Simulation summary

tetragonal MgY2Au in P4/mmm, No. 123, (110) face, 12.9 Å film; DFT (LDA) (remark: doubtful: it includes the strain energy of another functional's geometry); surface energy γ 1.13 J m-2
3R-silver indium oxide, Re at the Ag position, 1 in 7; PBEsol+SOC (remark: doubtful: the moment doesn't fit the electron count, so bands are partly filled on this k-mesh); net spin magnetic moment per cell 3.371 μB; largest atomic spin magnetic moment 2.703 μB; largest orbital moment magnitude on any atom 0.276 μB
Sn3GeSi8 in P3m1, neutral Sn vacancy (next to 3 Ge and 1 Sn), 48-atom cell, from the pure elements; DFT-PBEsol (remark: doubtful); ΔE_f 1.26 eV
In2Al2N3P in Pm; DFT-PBEsol; electronic density of states near the Fermi level (within about 0.4 eV) 0.063 states/eV per atom
monoclinic Cs4Li3AgTi2Te8 in C2, No. 5; vdW-DF-C09 (remark: doubtful: it includes the strain energy of another functional's geometry); ΔH_f -1.00 eV per atom
MgZnTe2, (110) film, about 11 Å thick; DFT-r2SCAN; ionization energy 5.71 eV
orthorhombic tin(IV) oxide (SnO2) in Pnma, No. 62, (001) face, 5.6 Å film; r²SCAN+D3(BJ); surface energy γ 1.04 J m-2
BaAuGa2, thin (001)-oriented layer, about 14 Å thick (on the ordered crystal's own axes); DFT-PBEsol; calculated band gap 0.00 eV
cubic Cs2RbScF6 in Fm-3m, No. 225, (110) face, 13.2 Å film; r²SCAN+SOC (remark: doubtful: it includes the strain energy of another functional's geometry); surface energy γ 0.29 J m-2
HfZr4C5 in C2/m, neutral C vacancy (site 3 of 3), 30-atom cell, from the pure elements; DFT-PBEsol; ΔE_f 0.96 eV
orthorhombic Au4FBr3 in Cmm2, No. 35, Pt at the Au position (next to 2 Br), 1 in 16; r²SCAN+rVV10 (remark: doubtful); net spin magnetic moment per cell 0.333 μB; largest atomic spin magnetic moment 0.120 μB
tetragonal CeMnSi in P4/nmm, No. 129; HSE12s; electronic density of states near the Fermi level (within about 0.4 eV) 0.726 states/eV per atom
Ag2Te2S in C2/m; DFT-r2SCAN; electronic density of states near the Fermi level (within about 0.2 eV) 0.431 states/eV per atom; G_VRH 8.37 GPa; VRH Young's modulus 23.70 GPa; ν_H 0.416; longitudinal acoustic velocity (polycrystalline average) 3.092 km/s; v_t (polycrystal) 1.171 km/s
tetragonal HfZrMo in I4mm, No. 107, (100) face, 8.4 Å film; HSEsol; workfunction 3.28 eV
CaRuO4 in I41/amd, La substituting for Ca, 1 in 6; TASK (remark: doubtful); net spin magnetic moment per cell 0.086 μB; largest atomic spin magnetic moment 1.118 μB
AlIn5Ga2Te2Se6 in Pm; r²SCAN+D3(BJ); electron effective mass m* 0.11 m_e